Simulation summary

Q: What does transition-state theory on rev-vdW-DF2//r2SCAN+rVV10 (no better than guessing on published processes) give for the initial uptake of MoOCl4 after the inhibitor butylphosphonic acid (100 Pa; a full layer wherever it stays) on bare TiN(100) versus amorphous SiO2 with 4.1 OH per nm² (precursor at 10 Pa) (remark: this method missed its lab check on sticking probabilities; first steps on ideal surfaces, not a film's selectivity; one patch of a glass that a learned potential made; the slab has a lower form; this approach missed its lab check on selectivity; uptake on SiO2 is rough; uptake on TiN(100) is rough)?
A: The log₁₀ of the uptake-rate ratio of TiN(100) to SiO$_2$ at 250 °C is -49.1, the log₁₀ of the uptake-rate ratio of TiN(100) to SiO$_2$ at 400 °C is -38.6 and the log₁₀ of the uptake-rate ratio of TiN(100) to SiO$_2$ at 550 °C is -31.9.